Simulation summary

BaMg2Au4Zn [#166] | vdW-DF3-opt2 (remark: doubtful: it includes the strain energy of another functional's geometry) | formation energy -0.5 eV atom⁻¹
LaScTa2O8 [#3] | DFT (PBEsol) | formation energy -3.3 eV atom⁻¹
Mn2Au3Al [P4mm] | DFT (r2SCAN) | formation energy -0.3 eV atom⁻¹
WRhPt [#44] | PET-OMat-S (machine-learned potential) | formation energy -0.3 eV atom⁻¹
La2Ag2SiSn [#156] | hybrid DFT (HSE06) (remark: doubtful: it includes the strain energy of another functional's geometry) | formation energy -0.7 eV atom⁻¹
V6CrOs4Ru [Imm2] | DFT (PBEsol) | formation energy -0.3 eV atom⁻¹
ordered ReSe0.5Te1.5 [#2], two-dimensional (2D) nanosheet, thickness 1 layer | r2SCAN+D3(BJ) | formation energy -0.1 eV atom⁻¹
Pt6Zn2Pb3Sb [#6] | DFT (PBEsol) | formation energy -0.3 eV atom⁻¹
Zr5MoRh4 [P4/mmm] | PET-OMAD-S (machine-learned potential) | formation energy -0.6 eV atom⁻¹
ZrCoNiZn [#216] | DFT (r2SCAN) | formation energy -0.3 eV atom⁻¹
CaMg3Ge8O20 [#6] | DFT (r2SCAN) | formation energy -2.2 eV atom⁻¹
Ti3TaNb2Ge4 [#38] | DFT (PBEsol) | formation energy -0.6 eV atom⁻¹
Cs2AcBiTe4 [#10] | DFT (r2SCAN) | formation energy -1.2 eV atom⁻¹
ReI3 [#11] | SOGGA (remark: doubtful: it includes the strain energy of another functional's geometry) | formation energy -0.3 eV atom⁻¹ [experimental value: ReI3 (phase not stated): formation enthalpy -10 kJ/mol (single crystal, 298 K)]
Ta3W3C2N4 [#156] | r2SCAN+D3(BJ)+SOC | formation energy -0.8 eV atom⁻¹
FeTlO3 [#148] | DFT-LDA (remark: not the ground state; doubtful: it includes the strain energy of another functional's geometry) | formation energy -1.2 eV atom⁻¹